Within CHGNet 0.3.0 (machine-learned potential), a sheet of SnI2 is found to have a lowest optical phonon at the zone centre (negative if imaginary) of 15.78 cm⁻¹. Within SevenNet-l3i5 (machine-learned potential), InAuO in P4/mmm (remark: doubtful: it relaxed to a cell whose proportions differ from the given one's by over 8%) is found to have a lowest optical phonon at the zone centre (negative if imaginary) of -73.27 cm⁻¹. monoclinic ZrHfN$_2$O in Cm was studied in MACE-MPA-0 (machine-learned potential), where its lowest optical phonon at the zone centre (negative if imaginary) equals 57.14 cm⁻¹. Within LDA, alpha-germanium telluride in R3m is found to have a lowest optical phonon at the zone centre (negative if imaginary) of 79.02 cm⁻¹. rhombohedral BiSbTe$_3$ in R3m was studied in CHGNet 0.3.0+D3(BJ) (machine-learned potential), where its lowest optical phonon at the zone centre (negative if imaginary) equals 22.50 cm⁻¹. trigonal GeSi$_5$ in P3m1 (+0.75% biaxial strain in the (0001) plane) was studied in Tersoff (force field), where its lowest optical phonon at the zone centre (negative if imaginary) equals 115.3 cm⁻¹. Within WC, tetragonal HgCd$_2$Te$_3$ in I-4m2 is found to have a lowest optical phonon at the zone centre (negative if imaginary) of 22.84 cm⁻¹. Ba2TaZrO6 in P4/mmm was studied in MACE-MPA-0 (machine-learned potential), where its lowest optical phonon at the zone centre (negative if imaginary) equals 76.78 cm⁻¹. trigonal palladium ditelluride in P-3m1 (-1% biaxial strain in the (0001) plane) was studied in PBE, where its lowest optical phonon at the zone centre (negative if imaginary) equals 69.95 cm⁻¹. trigonal AlScIn$_2$O$_4$ in P-3m1 was studied in PBE+U, where its lowest optical phonon at the zone centre (negative if imaginary) equals 39.19 cm⁻¹. Within PET-OMAD-S (machine-learned potential), rutile GeO2 in P42/mnm (-2.4% uniaxial strain along [001]) is found to have a lowest optical phonon at the zone centre (negative if imaginary) of 136.4 cm⁻¹. InGa2BSb4 in P3m1 was studied in MACE-MPA-0 (machine-learned potential), where its lowest optical phonon at the zone centre (negative if imaginary) equals 34.26 cm⁻¹. hexagonal MoWSe$_4$ in P-6m2 was studied in vdW-DF-cx, where its lowest optical phonon at the zone centre (negative if imaginary) equals 33.15 cm⁻¹. Au4NF in I-4m2 was studied in PET-MAD-S 1.6 (machine-learned potential), where its lowest optical phonon at the zone centre (negative if imaginary) equals -65.13 cm⁻¹. cubic AlAgLi$_2$ in Fm-3m was studied in RPBE, where its lowest optical phonon at the zone centre (negative if imaginary) equals 128.6 cm⁻¹. A sheet of HfSSe was studied in PBE, where its lowest optical phonon at the zone centre (negative if imaginary) equals 99.25 cm⁻¹. tetragonal bismuth oxyselenide in I4/mmm was studied in PBEsol, where its lowest optical phonon at the zone centre (negative if imaginary) equals 55.53 cm⁻¹. Within PET-OMat-S (machine-learned potential), cubic SnLi$_2$Cu in Fm-3m is found to have a lowest optical phonon at the zone centre (negative if imaginary) of 71.81 cm⁻¹. orthorhombic Al$_2$GaAsSb$_2$ in Imm2 (at 4.5 GPa) was studied in r²SCAN, where its lowest optical phonon at the zone centre (negative if imaginary) equals 63.07 cm⁻¹. Within PBEsol, BiAs in R3m (on the lattice of BiSb) is found to have a lowest optical phonon at the zone centre (negative if imaginary) of 91.58 cm⁻¹. trigonal Sn$_2$CuAu in P-3m1 was studied in LDA, where its lowest optical phonon at the zone centre (negative if imaginary) equals 86.63 cm⁻¹. CO2 in P42/mnm (at 4.5 GPa) was studied in PBE, where its lowest optical phonon at the zone centre (negative if imaginary) equals -670.3 cm⁻¹. Within PBE+D3(BJ), trigonal Al$_4$TeSe$_2$S in P3m1 is found to have a lowest optical phonon at the zone centre (negative if imaginary) of 23.04 cm⁻¹. Within MACE-MPA-0 (machine-learned potential), B2AlSb3 in Imm2 is found to have a lowest optical phonon at the zone centre (negative if imaginary) of 78.79 cm⁻¹. A 2D sheet of MoSSe (+1.2% biaxial strain in its plane) was studied in Stillinger-Weber (force field), where its lowest optical phonon at the zone centre (negative if imaginary) equals 124.2 cm⁻¹. tetragonal lanthanum zinc titanate in P4/mmm was studied in PET-OMat-S (machine-learned potential), where its lowest optical phonon at the zone centre (negative if imaginary) equals -156.0 cm⁻¹. CaCdBr4 in P2/m (-1.5% uniaxial strain along [001]) was studied in PBE+D3(BJ), where its lowest optical phonon at the zone centre (negative if imaginary) equals 48.88 cm⁻¹ and its mean electronic relative permittivity equals 3.705. Within PET-OMat-S (machine-learned potential), La3BiAl2O9 in P4/mmm is found to have a lowest optical phonon at the zone centre (negative if imaginary) of -294.6 cm⁻¹. Within PBEsol, cubic palladium silicide in Fm-3m (+1% biaxial strain in the (001) plane) is found to have a lowest optical phonon at the zone centre (negative if imaginary) of 185.0 cm⁻¹. Within WC, tetragonal LaC2 in I4/mmm (-0.8% uniaxial strain along [001]) is found to have a lowest optical phonon at the zone centre (negative if imaginary) of 293.8 cm⁻¹. Within WC, CuAu-type copper indium diselenide (+2% biaxial strain in the (001) plane) is found to have a lowest optical phonon at the zone centre (negative if imaginary) of 49.88 cm⁻¹. orthorhombic CoMnSc in Amm2 was studied in MACE-MPA-0 (machine-learned potential), where its lowest optical phonon at the zone centre (negative if imaginary) equals 87.90 cm⁻¹.